crystal  space group  case  theory  remark  result
Ca₄N₂BrI  R3̄m, #166  (112̄0)-oriented surface, 7.4 Å thick film  HSE06  -  ionization potential 3.8 eV
chalcopyrite-type CuPN₂  -  niobium-on-copper substitution (Nb_Cu), 1 of 10 replaced  AM05  -  net μ_spin per cell 3.926 μB; largest on-site spin moment 2.211 μB
CuPdSrGe₂  I4̄m2, #119  (100)-oriented surface, 8.6 Å thick film  PBEsol  -  surface energy per unit area 1.1 J/m²
Zn₄Pd₅Ta  P4/mmm, #123  -  PBEsol  -  C33 213.7 GPa; C44 100.4 GPa; Poisson's ratio (Voigt–Reuss–Hill average) 0.322; longitudinal wave velocity of the polycrystalline aggregate 4.885 km/s; polycrystalline transverse sound velocity 2.504 km/s; Debye temperature derived from elastic moduli 345.5 K
PbLiCsSe₂  -  (001) slab, slab thickness of about 10 Å, indexed in the ordered cell, Cs atoms nearest the surface replaced with Rb  r²SCAN  -  ionization potential 4.2 eV
Gd2BiO2  I4/mmm  (100) surface, 5.8 Å film  r²SCAN  doubtful  spin polarization around the Fermi energy 23.91 %
MgCd3SeTe3  Amm2  S substituting for Se, 1 in 4  PBEsol  -  calculated largest spacing between adjacent energy levels near the Fermi level 0.627 eV; calculated energy separation between the highest filled and lowest empty states 0.627 eV
PtRu₄  P6₃/mmc, #194  (101̄0)-oriented surface, 4.7 Å thick film  r²SCAN  -  E_vac − EF 5.1 eV
GaIn₃AsSb₃  R3m, #160  (112̄0)-oriented surface, 11.2 Å thick film  r²SCAN  -  average distance from each atom to its closest neighbor 2.687 Å; vertical distance between the film's topmost and bottommost nuclei 9.800 Å; minimum interatomic distance 2.611 Å
Zn₃Hf₂  Cmcm, #63  (001)-oriented surface, 4.2 Å thick film  HSE06  -  calculated E_gap 0.0 eV
Ni₆PdFe  P6̄m2, #187  neutral iron antisite on the nickel site (Fe_Ni) (site 1 of 2), pure-element reservoirs, 24-atom supercell  HSE06  doubtful: it includes the strain energy of another functional's geometry  formation energy E_f -1.1 eV
CuPt₂Hf  I4/mmm, #139  -  r²SCAN  -  lattice constant a 3.993 Å; c 7.752 Å; mass per unit volume 16.99 g cm⁻³; average distance from each atom to its closest neighbor 2.782 Å; minimum interatomic distance 2.782 Å